Computed values

We ran DFT-HSE06 on MgSrRh4 [F-43m] and found that its calculated band gap is 0.0 eV.

We ran DFT-r2SCAN on tetragonal KAg2SbSe4 [I-42m] and found that its calculated band gap is 0.3 eV.

When rhombohedral Ta2CAs [R3m] is calculated with DFT-r2SCAN, the calculated band gap is 0.0 eV.

When KSrP [F-43m] is calculated with GW (G₀W₀@HSE06), the calculated band gap is 2.4 eV.

When monoclinic NiPSe3 (nickel phosphorus triselenide) [C2/m] ((001) biaxial strain, ε_∥ = +3.6%, ε_⊥ = 0) is calculated with HSE12s (remark: not the ground state), the calculated band gap is 2.1 eV. In experiments on unstrained NiPSe3 (C2/m), the optical gap is 1.2 eV.

When trigonal BaFeSeO6 [P312] is calculated with DFT-HSE06, the calculated band gap is 3.1 eV.

We ran AM05 on Ti6Si2As [P-62m] and found that its calculated band gap is 0.0 eV.

We ran TASK on orthorhombic SrSnO3 (strontium stannate) [Cmcm] (-1.6% uniaxial deformation along [100]) and found that its calculated band gap is 4.2 eV. Experimentally, unstrained SrSnO3 (Pnma) has a band gap of 4.16 eV.